Computed values

## FER zeolite (SiO2) at 3 bar and 270 K, Kr alone
VASP (PBE-TS) results
activation barrier for intracrystalline diffusion: 3.89 RT
log₁₀[KH/(mmol g⁻¹ bar⁻¹)]: 2.11

## B2 YCd (Pm-3m), (211) surface
GGA-PBE results
work function Φ: 3.34 eV

## orthorhombic As1 Pd1 Se1 (Pca21)
r²SCAN results
formation energy per atom: -0.38 eV atom⁻¹

## orthorhombic silver uranium oxide Ag2U2O7 (Imma)
r²SCAN results
mass density: 7.81 g/cm^3
E_compound − E_competing phases: 14 meV per atom
cohesive energy per atom: 5.70 eV atom⁻¹

## 10 µm of 2H-AlN, doped to 6e16 cm⁻³
Band-to-band tunnelling model with HSE06 gap and PBE momentum matrix elements results
log10 tunnel current at BV: -8.83 A/cm²

## hexagonal calcium copper silicide CaCuSi(0001) surface (P63/mmc), another cut
r²SCAN results
surface energy σ: 1.28 J m-2

## 2H-CuInO2
r2SCAN+rVV10 results
formation energy per atom: -1.36 eV atom⁻¹

## rhombohedral B2 Cd1 O6 Pb2 (R-3)
vdW-DF3-opt2 results
calculated direct gap Eg^dir: 3.01 eV

## orthorhombic LiPdZn intermetallic (Cmmm)
r²SCAN results
formation energy per atom: -0.46 eV atom⁻¹

## rhombohedral strontium uranium oxide SrUO4 (R-3m)
GGA-PBEsol results
net spin moment: 0.00 μB/atom

## Si: silicon with 3 C, 1 O and 1 H added, in charge state −1, structure 7b045c
Our DFT code (PBEsol) results
energy difference ΔE with respect to the starting configuration: -0.66 eV

## tetragonal cesium tungsten arsenide CsW2As2(001) surface (I4/mmm)
r²SCAN results
surface energy σ: 0.29 J m-2

## tetragonal calcium platinum silicide CaPtSi3(110) surface (I4mm)
r²SCAN results
work function Φ: 4.18 eV

## LaCe (P4/nmm)
GGA-PBE results
mass density: 7.31 g/cm^3
E_compound − E_competing phases: 41 meV per atom
cohesive energy per atom: 4.26 eV atom⁻¹
DOS at the Fermi level: 2.04 per eV per atom

## monoclinic sodium titanium oxide Na2Ti3O7 (P21/m)
r²SCAN results
net spin moment: 0.00 μB/atom

## rhombohedral As1 Cu1 Eu2 F2 (R3m)
r²SCAN results
formation energy per atom: -2.46 eV atom⁻¹